surface reaction Ir(acac)2(ads) + H(ads) → Ir(acac)(ads) + Hacac(ads) on Ir(111), Hacac: acetylacetone (enol), acac: acetylacetonate
functional: rev-vdW-DF2
remark: the saddle is only one stage's, and another may be higher; the barrier may be too low, as DFT didn't follow the whole path; DFT didn't follow the whole path
length of the breaking Ir-O bond in the transition state: 2.69 Å
TS O···H distance (bond formation): 1.00 Å
TS imaginary mode frequency with a frozen slab (absolute value): 34 cm-1
net charge on the adsorbate at the saddle point (Bader partitioning): -0.18 e
zero-point energy correction to the forward activation energy: 0.01 eV